Ca3N2 (calcium nitride) (C2/m), (100) face, 19.4 Å film / r2SCAN+rVV10 / γ_surf 1.05 J/m^2
(101) AlHf5Pb2 surface (I4/mcm), 4.9 Å film / r2SCAN / γ_surf 1.47 J/m^2
(100) F3GeK surface (P2_1/m), 13.5 Å film / r2SCAN+SOC (remark: doubtful: it includes the strain energy of another functional's geometry) / γ_surf 0.17 J/m^2
(10-10) CaO3Sr2 surface (P-3m1), 6.1 Å film / HSE06 / γ_surf 1.53 J/m^2
ZrTiO4 (P-421m), (100) surface, 9.4 Å film / OFR2 (remark: doubtful: it includes the strain energy of another functional's geometry) / γ_surf 1.04 J/m^2
(10-10) IrPTi surface (P-62m), 21.5 Å film / PBEsol / γ_surf 2.50 J/m^2
(110) CoPt4V5 surface (P4/mmm), 3.8 Å film / r2SCAN+rVV10 / γ_surf 3.00 J/m^2
(110) CdSn3Te4 surface (P4/mmm), 15.5 Å film / r2SCAN / γ_surf 0.21 J/m^2
(100) Cd2P2Ra surface (I4/mmm), 8.5 Å film / sX-LDA (remark: doubtful: it includes the strain energy of another functional's geometry) / γ_surf 0.82 J/m^2
(010) Ga2PtY2 surface (C2/m), 8.5 Å film / PBEsol (remark: doubtful: the cells may differ in a second way, such as a distortion that only some of them made, so their differences needn't come from the stated change) / γ_surf 1.53 J/m^2
(100) Al5BaNiPt surface (Imm2), 10.3 Å film / r2SCAN / γ_surf 1.32 J/m^2
La3Pd2Au3 (Cmcm), (110) surface, 7.7 Å film / r2SCAN / γ_surf 1.11 J/m^2
(001) MoV10 surface (C2/m), 11.2 Å film / PBEsol / γ_surf 3.15 J/m^2
SrSnF6 (Fm-3m), (001) surface, 13.1 Å film / PBEsol / γ_surf 0.28 J/m^2
(100) Ge2LaMnPd surface (I-4m2), 8.5 Å film / SevenNet-l3i5 (machine-learned potential) / γ_surf 0.97 J/m^2
FeCo2Pt (I-4m2), (100) surface, 7.2 Å film / HSE06 (remark: doubtful: it includes the strain energy of another functional's geometry) / γ_surf 1.63 J/m^2
(11-20) F6RuTl surface (R-3m), 3.8 Å film / HSE06 (remark: doubtful: it includes the strain energy of another functional's geometry) / γ_surf 0.05 J/m^2
(100) AlGa2Hf2 surface (Fdd2), 11.6 Å film / r2SCAN / γ_surf 1.77 J/m^2
Zr3ZnIn2 (P4/mmm), (110) surface, 4.4 Å film / HISS (remark: doubtful: it includes the strain energy of another functional's geometry) / γ_surf 1.55 J/m^2
(010) double perovskite CoMnO6Y2 surface, 5.6 Å film / PBEsol / γ_surf 1.32 J/m^2
Ga5Ge (Cmmm), (010) surface, 11.9 Å film / r2SCAN / γ_surf 0.57 J/m^2
(110) CuHfTi surface (I4mm), 6.4 Å film / AM05 (remark: doubtful: it includes the strain energy of another functional's geometry) / γ_surf 2.32 J/m^2
(11-20) In2Mg2SrZn2 surface (R-3m), 11.5 Å film / HSE06 (remark: doubtful: it includes the strain energy of another functional's geometry) / γ_surf 0.76 J/m^2
NiSi (Pmmn), (010) surface, 9.8 Å film / PBEsol / γ_surf 1.94 J/m^2